{"compound": "(010)-oriented orthorhombic Ca2SiS4 surface", "space_group": "Fddd", "system": "11.9 Å film", "method": "GW (G0W0 from PBEsol)", "calculated smallest direct gap [eV]": 4.814}
{"compound": "RhTeBr", "space_group": "P3m1", "method": "LDA+SOC", "calculated smallest direct gap [eV]": 0.894}
{"compound": "(010)-oriented monoclinic LiCdInSe3 surface", "space_group": "Cm", "system": "8.4 Å film", "method": "vdW-DF-C09", "calculated smallest direct gap [eV]": 1.873}
{"compound": "RbScS2", "system": "(11-20) film, about 10 Å thick, with K for the outermost Rb", "method": "DFT-LDA", "calculated smallest direct gap [eV]": 1.476}
{"compound": "HfGeO4", "space_group": "P-421m", "system": "(100) surface, 6.9 Å film", "method": "hybrid DFT (HSE06)", "calculated smallest direct gap [eV]": 5.016}
{"compound": "KAuCl4", "space_group": "P21/c", "system": "(001) surface, 6.0 Å film", "method": "hybrid DFT (HSE06)", "calculated smallest direct gap [eV]": 3.145}
{"compound": "orthorhombic ZrF4", "space_group": "Ccce", "system": "sheet, 1 layer", "method": "HSE06+D3", "calculated smallest direct gap [eV]": 7.932}
{"compound": "InAlSe2", "space_group": "P-1", "method": "TM", "calculated smallest direct gap [eV]": 0.966}
{"compound": "(010)-oriented orthorhombic BeZnS2 surface", "space_group": "Pmn2_1", "system": "14.5 Å film", "method": "hybrid DFT (HSE06)", "calculated smallest direct gap [eV]": 4.024}
{"compound": "In4GaAs3Sb2", "space_group": "R3m", "system": "(11-20) surface, 6.6 Å film", "method": "DFT-LDA", "calculated smallest direct gap [eV]": 0.549}
{"compound": "Cs2SrZn2S4", "space_group": "C2/m", "system": "(010) surface, 8.1 Å film", "method": "hybrid DFT (HSE06)", "calculated smallest direct gap [eV]": 2.527}
{"compound": "Mg2Cd2ZnS5", "space_group": "Imm2", "system": "(100) surface, 4.0 Å film", "method": "hybrid DFT (HSE06)", "calculated smallest direct gap [eV]": 3.591}